DFT results

[rev-vdW-DF2] inward diffusion of O at the Mo/Si-terminated tetragonal MoSi2(110) surface, 9.3 oxygen adatoms per square nanometer (5 per cell), all left on the surface but the most weakly bound, which moves from its best surface site to its best buried site no deeper than 2.15 Å (remark: not checked against measurements; a whole plane shifted sideways, so it may depend on the slab's size; the highest saddle may be that of a move along the surface; the saddle leads to a state with a displaced host atom; the saddle leads to a state with another adatom moved): overall barrier (without zero-point energy) = 1.23 eV, zero-point correction to the barrier = -0.03 eV, rate prefactor (300 °C) = 9.1e+12 s⁻¹
[r2SCAN+rVV10] monoclinic HfO2(001) hydroxylated to 7.6 bridging OH/nm², reaction O-H* + O-Si(SiCl3)Cl2* → (O)2Si(SiCl3)Cl* + HCl (later ligand exchange; following O-H* + Si2Cl6 → O-Si(SiCl3)Cl2* + HCl; the grafted Si is bonded to two O and one OH of the surface; SiCl3 = trichlorosilyl), 1.06 nm² supercell (remark: this method missed its lab check on barriers; the path ends above the lowest product, and the step's own rise may be far lower; the products lie above the transition state; the saddle covers only part of the step; the saddle may be that of another motion): overall barrier (largest rise from any state to a later one, desorption included) = 2.20 eV
[HSE06-D3(BJ)//r2SCAN+rVV10] α-cristobalite SiO2(101) with 4.9 single silanols per nm², reaction O-Ni(iPr-amd)* + N2H4 → O-Ni(NHNH2)* + HiPr-amd (co-reactant's ligand exchange; following O-H* + Ni(iPr-amd)2 → O-Ni(iPr-amd)* + HiPr-amd; the grafted Ni is bonded to one O and one OH of the surface; iPr-amd = N,N'-diisopropylacetamidinato), 1.63 nm² cell (remark: r2SCAN+rVV10 missed its lab check on barriers; a higher saddle may lie on the way; a spin crossing wasn't calculated; the path ends above the lowest product, and the step's own rise may be far lower; the reference surface isn't in its lowest form; the reference surface relaxed to a lower form; the surface rearranged as it relaxed): overall barrier (largest rise from any state to a later one, desorption included) = 2.57 eV